DFT results

crystal; symmetry; system; method; remark; result
manganese aluminium boride MAB phase; Cmmm, orthorhombic; under biaxial strain of +2.4% in the (001) plane; PET-OMat-S (machine-learned potential); -; "energy difference ΔE with respect to the unstrained lattice 14.02 meV atom⁻¹; mean in-plane normal stress in the tension-positive convention 9.798 GPa"
Si₂C₃; C2/m, monoclinic; +1% uniaxial strain parallel to [100]; PET-MAD-S 1.6+D3(BJ) (machine-learned potential); -; "energy difference ΔE with respect to the unstrained lattice 1.274 meV atom⁻¹; applied uniaxial stress (σ > 0 for tension) 4.048 GPa"
Pd9NiAg2; P4/mmm; -2% biaxial strain in the (001) plane; r2SCAN meta-GGA; doubtful; "energy difference ΔE with respect to the unstrained lattice 6.104 meV atom⁻¹; mean in-plane normal stress in the tension-positive convention -3.456 GPa"
Ca2HfTiO6; I4/m; +0.8% uniaxial strain along [100]; PBEsol+U; -; "energy difference ΔE with respect to the unstrained lattice 0.511 meV atom⁻¹; applied uniaxial stress (σ > 0 for tension) 1.718 GPa"